Q: What does r2SCAN give for Ga (space group Cmce, No. 64)?
A: The net spin moment is 0.00 Bohr magnetons per atom.

Task: estimate the r2SCAN+rVV10 result for Ga3WMo3Se11 (space group P321).
Answer: theoretical density 6.32 g/cc, formation energy ΔEcp relative to the most competing phases 9 meV atom⁻¹ and cohesive energy 4.32 eV atom⁻¹

Task: estimate the Meep, on r2SCAN+U with the gap of HSE06 result for MgNiPdO₄ (space group P2/m, No. 10).
Answer: wire-grid extinction ratio (ER) at λ = 248 nm 40.2 dB and wire grid polarizer transmission (248 nm) 39 %

Q: What does r2SCAN with the coupling to phonons give for NbBeSi (space group P63/mmc) (spin-orbit: if heavy)?
A: The r2SCAN electronic specific heat coefficient γ, including any spin-orbit correction is 3.15 mJ/(mol K²).

Task: estimate the r2SCAN result for Cs3Fe4Co2As6 (space group Immm).
Answer: net spin moment 0.00 Bohr magnetons per atom

Q: What does HSE06 give for ErCu₃FeTi₃O₁₂ (space group R3̄, No. 148) (temperature: 300) (remark: without scattering by spins)?
A: The lattice contribution to the thermal conductivity at 300 K, maximum over all directions (Boltzmann transport, HSE06) is 2.37 W m-1 K-1, the orientation-averaged phonon thermal conductivity at 300 K excluding phonon-isotope scattering (BTE with the HSE06 hybrid functional) is 2.32 W m-1 K-1, the lattice thermal conductivity κa at 300 K (Boltzmann transport, HSE06 hybrid functional) is 2.37 W m-1 K-1, the bb component of the lattice thermal conductivity tensor at 300 K (BTE with HSE06 force constants) is 2.37 W m-1 K-1 and the HSE06 lattice thermal conductivity κ_lat in the c direction at 300 K from the phonon Boltzmann equation is 2.21 W m-1 K-1.

Task: estimate the r2SCAN result for CuAgP₄ (space group P2₁/c, No. 14) (temperature: 300).
Answer: κL along c at 300 K (r2SCAN-BTE) 1.25 W m-1 K-1

Q: What does r2SCAN give for Ag2CdSiS4 (space group I-42m)?
A: The rigidity modulus is 17 GPa and the Young's modulus is 47 GPa.

Task: estimate the r2SCAN result for BaNbO₂N (space group Pmc2₁, No. 26).
Answer: static relative permittivity 33.2

Q: What does r2SCAN give for corundum-type Mg₄Ta₂O₉?
A: The net spin moment is 0.00 Bohr magnetons per atom.

Task: estimate the r2SCAN result for the BaGa₂O₄(112̄4) surface (space group P3̄1m, No. 162).
Answer: surface formation energy 0.96 J m⁻²

Q: What does r2SCAN give for Pt₂Bi₃Sb (space group R3̄, No. 148)?
A: The ΔEf is -0.31 eV atom⁻¹.

Q: What does r2SCAN+rVV10 give for CuHgZnBr₅ (space group C222, No. 21)?
A: The ΔEf is -0.64 eV atom⁻¹.

Q: What does r2SCANh give for NaNbO2F2 (space group P21)?
A: The electronic contribution to the dielectric constant is 3.17, the min. optical phonon freq. (Γ point) is 76 cm-1 and the highest phonon frequency at Γ with the non-analytical term correction is 937 cm-1.

Task: estimate the r2SCAN result for TiRu₆Ga₅ (space group Cmmm, No. 65).
Answer: mean atomic volume 13.6 A^3/atom

Task: estimate the r2SCAN result for IrSi (space group P2₁3, No. 198).
Answer: rigidity modulus 95 GPa and Young's modulus 255 GPa

Q: What does r2SCAN give for K₂TaSbO₆ (space group Fm3̄m, No. 225)?
A: The rigidity modulus is 132 GPa and the Young's modulus is 322 GPa.

Task: estimate the HSE06 result for YTiRuO₆ (space group P2₁/c, No. 14).
Answer: theoretical band gap Eg 2.39 eV

Q: What does r2SCAN give for the (100) surface of Os2TiAl (space group P4/mmm)?
A: The surface formation energy is 2.86 J m⁻².

Q: What does HSE06 give for Ag2CuTaTe4 (space group P-42m)?
A: The theoretical band gap Eg is 1.83 eV.

Task: estimate the r2SCAN result for the Zn(OH)₂·H₂O(112̄0) surface (space group P31c, No. 159).
Answer: surface formation energy 0.33 J m⁻²

Q: What does Boltzmann equation in PET-OMat, on a structure that the potential relaxed and DFT didn't give for FeAuO2 (space group R-3m) (temperature: 300, grain: 50)?
A: The orientationally averaged lattice thermal conductivity κ_lat with grain-boundary scattering (d = 50 nm, T = 300 K, ML potential, BTE) is 8.90 W m-1 K-1.

Task: estimate the r2SCAN result for CuAu₃Ga₂Al₂Te₈ (space group P2/m, No. 10).
Answer: mean atomic volume 30.4 A^3/atom

Task: estimate the r2SCAN result for NaCl-type TmS.
Answer: theoretical density 8.46 g/cc and total DOS at the Fermi energy 0.41 per eV per atom